{"formula": "zincblende GaAs", "sg": "No. 216", "case": "gallium–arsenic divacancy (Va_Ga–Va_As), charge -1, spin 1/2, about Cs symmetry, nucleus: As with 4 Ga at 2.45 to 2.46 Å, 6.21 Å from the atom with the most spin, mean of 2 alike", "xc": "DD-PBE0 on HSE06 geometries", "remark": "this charge is never the stable one; the isotropic part lacks core polarization", "A_iso(⁷⁵As) [MHz]": 28.4, "⁷⁵As dipolar hyperfine coupling A_dip (A∥ = A_iso + 2A_dip) [MHz]": 4.66}